Calculated properties

rhombohedral Pb3CdS4 (11-20) surface (space group R-3m), 6.2 Å film by PET-OMat-S (machine-learned potential) => E_surf 0.40 J/m2
orthorhombic Mo3WS8 (space group Imm2), neutral sulfur-site vacancy (V_S) (site 4 of 4), 24-atom cell, from the pure elements by DFT (LDA) (remark: doubtful: it includes the strain energy of another functional's geometry) => E_f 3.61 eV
face-centered cubic iridium (1 1 0) surface, 16.3 Å film by DFT-r2SCAN => E_surf 3.07 J/m2
monoclinic Sb6SSe2Te6 (space group Cm), nanosheet, 1 layer by r2SCAN+D3(BJ) (remark: doubtful: it includes the strain energy of another functional's geometry) => formation energy from the elements -0.10 eV per atom
TiCu6Ga (space group P4/mmm) by rev-vdW-DF2 => density of states within about 0.4 eV of the Fermi energy 0.660 states/eV per atom
hexagonal Au2InGa2 (space group P6_3/mmc), neutral gold-site vacancy (V_Au), 30-atom cell by DFT-r2SCAN => average displacement of first-nearest-neighbor atoms away from the defect site -0.172 Å, largest host-atom relaxation distance 0.315 Å
trigonal Sn3SSe5 (space group P3m1), neutral sulfur-site vacancy (V_S), 36-atom cell, from the pure elements by PBE+D3(BJ) => E_f 1.57 eV
tetragonal SnCuO2 (space group P4mm), nanosheet, 4 layers by rVV10 (remark: doubtful) => work function φ 5.43 eV
NaTl-type LiCd (1 1 1) surface (space group Fd-3m), 3.9 Å film by WC (remark: doubtful: it includes the strain energy of another functional's geometry) => E_surf 0.58 J/m2
scandium aluminate perovskite (space group Pnma) by DFT-PBE => formation energy from the elements -3.26 eV per atom
orthorhombic Ta2NbWAl12 (space group Pmmm), cadmium atom occupying an aluminum lattice site (Cd_Al) (site 1 of 6), 1 in 24 by DFT-PBE => density of states within about 0.4 eV of the Fermi energy 0.196 states/eV per atom
trigonal Au2Cu (space group P-3m1) by WC => density of states within about 0.2 eV of the Fermi energy 0.285 states/eV per atom, avg. Fermi velocity v_F 11.44 10⁵ m/s
tetragonal CsTlClBr (space group P4mm) by DFT-PBE => formation energy from the elements -1.47 eV per atom
hexagonal zinc telluride (11-20) surface (space group P6_3mc), 6.5 Å film by DFT-PBE => mean NN distance 2.619 Å, vertical distance between the film's topmost and bottommost nuclei 4.678 Å, separation of the closest pair of atoms 2.597 Å
rhombohedral Pb5Sb (10-10) surface (space group R32), 5.2 Å film by DFT (LDA) => work function φ 4.26 eV
orthorhombic Co4HfZrGe4 (space group Cmmm) by MACE-MPA-0 (machine-learned potential) => mean atomic volume 14.6 A^3/atom
Sr2CuO3 (space group Immm), (100) surface, 7.1 Å film by DFT-PBE => E_surf 1.17 J/m2
InAl5As6 (space group P-3m1) by DFT-PBEsol => density of states within about 0.4 eV of the Fermi energy 0.304 states/eV per atom
tetragonal Li3Ag2 (1 1 0) surface (space group P4/mmm), 6.7 Å film by DFT-r2SCAN => work function φ 3.48 eV
monoclinic Cd2MgZnS3Te (space group Pm), neutral sulfur self-interstitial (S_i), 32-atom cell, from the pure elements by PBE+D3 (remark: doubtful: it includes the strain energy of another functional's geometry) => E_f 1.32 eV
tetragonal ZrTa2C3 (0 0 1) surface (space group I4/mmm), 13.5 Å film by DFT-PBEsol => E_surf 1.88 J/m2
orthorhombic Cs2MnH3F3 (space group Fmm2) by DFT-HSE06 => calculated energy band gap 3.11 eV
tetragonal Zn2SeS (space group P-4m2) by DFT-PBE => mean electronic dielectric constant ε_∞ 6.608, mean long-wavelength refractive index 2.571
rhombohedral In2PSb (11-20) surface (space group R3m), 6.7 Å film by DFT-PBE => E_surf 0.41 J/m2